DFT results

## LiAu2PS4 (space group I222)
hybrid DFT (HSE06) results
theoretical bandgap energy: 1.33 eV

## Tl4WO5 (space group I4)
hybrid DFT (HSE06) results
theoretical bandgap energy: 2.66 eV

## Li2CeCl6 (space group P-31m)
hybrid DFT (HSE06) results
theoretical bandgap energy: 3.21 eV

## Ga2Te3 (space group Imm2)
r²SCAN+rVV10 results
theoretical bandgap energy: 0.49 eV
lab value: Ga2Te3 (F-43m): band gap = 1.1 eV (298 K)

## Sr3Be2P2F4 (space group I4/mmm)
hybrid DFT (HSE06) results
theoretical bandgap energy: 2.12 eV

## SrAuZn (space group P-6m2)
DFT (PBEsol) results
theoretical bandgap energy: 0.00 eV

## KAg3S2 (space group Fd-3m)
hybrid DFT (HSE06) results
theoretical bandgap energy: 2.34 eV

## BaRhSi (space group P213)
DFT (r2SCAN) results
theoretical bandgap energy: 0.00 eV

## CsI2Br (space group R3m)
G0W0 with spin-orbit coupling results
theoretical bandgap energy: 3.48 eV

## Ra2YNbO6 (space group Fm-3m)
GW (G0W0 from r²SCAN) results
theoretical bandgap energy: 4.85 eV

## CsLiCl2 (space group P4/nmm)
DD-r²SCANH with spin-orbit coupling results
theoretical bandgap energy: 8.54 eV

## Na2BeI4 (space group Fddd)
hybrid DFT (HSE06) results
theoretical bandgap energy: 4.56 eV

## β-TeI (space group C2/m)
hybrid DFT (HSE06) results
theoretical bandgap energy: 1.33 eV
lab value: band gap = 0.78 eV (β, single crystal, thermal gap from conductivity, electrical conductivity vs temperature)

## LiBiTe2 (space group Cm)
hybrid DFT (HSE06) results
theoretical bandgap energy: 0.85 eV

## LiNbTeS (space group R3m)
hybrid DFT (HSE06) results
theoretical bandgap energy: 0.90 eV

## PtSiO4 (space group Cmcm)
DFT (PBE) results
theoretical bandgap energy: 0.00 eV

## CoAsS (space group Pmn21)
hybrid DFT (HSE06) results
theoretical bandgap energy: 0.82 eV
lab value: CoAsS (cobaltite, Pca21): band gap = 0.5 eV

## Sr3WO6 (space group P21/c)
G0W0 with spin-orbit coupling results
theoretical bandgap energy: 5.06 eV

## ScC (space group C2/m)
DFT (r2SCAN) results
theoretical bandgap energy: 0.00 eV
lab value: ScC (Fm-3m): band gap = 0 eV (a metal, no gap)

## C6H4O4N4 (space group P-1)
HSE06+D3 results
theoretical bandgap energy: 2.46 eV

## Na2Cu2ZnTe3 (space group P63mc)
hybrid DFT (HSE06) results
theoretical bandgap energy: 1.23 eV

## Ra2SrCl6 (space group P-62m)
r²SCAN+rVV10 results
theoretical bandgap energy: 4.90 eV

## SrCu2As4 (space group I4/mmm)
hybrid DFT (HSE06) results
theoretical bandgap energy: 0.00 eV

## Zn4Se2I3Br (space group Pmm2)
HSE06+D3 results
theoretical bandgap energy: 2.97 eV